Computed values

α-quartz SiO2 [P3221], As on Si's site next to N on O's site, charge -1, spin 1/2, about C1 symmetry, nucleus: As with 1 N at 1.70 Å and 3 O at 1.80 to 1.95 Å, part of the defect and with the most spin by r²SCAN on HSE06 geometries (remark: this charge is never the stable one) -> ⁷⁵As NQCC -200 MHz, local spin population from Voronoi analysis 0.369 electrons
amorphous HfO₂ with 6.7 OH/nm², reaction Hf(NMe2)4 → HfC8H24N4(H)* (in which the surface's O-H bond parts, with what it took from the surface in brackets; Hf(NMe2)4 = tetrakis(dimethylamido)hafnium) at a full inhibitor layer of ethanethiol (bound by EtSH + OH* → C2H5S* + H2O; 3.3 per nm²), 1.19 nm² cell, gas at 10 Pa by transition-state theory on r²SCAN+rVV10 (remark: not checked against measurements; an unconfirmed saddle; one patch of a glass that a learned potential made; with estimated vibrations) -> log10 of the rate constant of the reverse reaction in s⁻¹ at 250 °C 9.2, log10 of the site-normalised forward rate (s⁻¹) at 250 °C, reverse step neglected 0.6